Calculated properties

We ran DFT (PBEsol) on tetragonal potassium platinum chloride (K2PtCl4) [P4/mmm] and found that its formation enthalpy is -1.38 eV/atom. When it is measured, the formation enthalpy is -1064 kJ/mol.
When BaMg2InGa [I4mm] is calculated with AM05, the formation enthalpy is -0.31 eV/atom.
When monoclinic rhodium aluminum gallium silicide (Rh4AlGaSi4) [C2/m] is calculated with hybrid DFT (HSE06), the formation enthalpy is -0.81 eV/atom.
We ran DFT (r2SCAN) on Mg2Cd3ZnSe6 [C222] and found that its formation enthalpy is -1.00 eV/atom.
We ran WC on rhombohedral barium lanthanum bismuth oxide (Ba2LaBiO6) [R-3] and found that its formation enthalpy is -2.49 eV/atom.
When trigonal Sb2AlP2As [P-3m1] is calculated with PET-OMat-S (machine-learned potential), the formation enthalpy is 0.00 eV/atom.
When rhombohedral lithium yttrium sulfide (LiYS2) [R3m] is calculated with DFT (r2SCAN), the formation enthalpy is -2.07 eV/atom.
We ran DFT (r2SCAN) on Ge2Sn3 [R3m] and found that its formation enthalpy is 0.05 eV/atom.
We ran DFT-LDA on tetragonal lanthanum scandium selenide (LaScSe2) [P4/mmm] and found that its formation enthalpy is -1.74 eV/atom.
We ran HSE06+D3(BJ) on trigonal Mo3SnS6Se2 [P3m1] and found that its formation enthalpy is -0.72 eV/atom.
We ran hybrid DFT (HSE06) on tetragonal Al-Pt-Ga compound AlPt2Ga [I4/mmm] (remark: doubtful: it includes the strain energy of another functional's geometry) and found that its formation enthalpy is -0.86 eV/atom.
We ran rev-vdW-DF2 on orthorhombic strontium hafnium sulfide (Sr2HfS4) [Pbam] (remark: doubtful: it includes the strain energy of another functional's geometry) and found that its formation enthalpy is -2.13 eV/atom.
When trigonal niobium vanadium nitride (NbVN2) [P3m1] is calculated with DFT (PBEsol), the formation enthalpy is -0.91 eV/atom.
When orthorhombic Zn4STe3 [Amm2] is calculated with DFT-LDA (remark: doubtful: it includes the strain energy of another functional's geometry), the formation enthalpy is -0.34 eV/atom.
We ran DFT (r2SCAN) on rhombohedral Ba-Pd-Ag-Cd compound BaPdAgCd [R3m] and found that its formation enthalpy is -0.42 eV/atom.
When ZrRuSe [F-43m] is calculated with PET-OMat-S (machine-learned potential), the formation enthalpy is -0.61 eV/atom.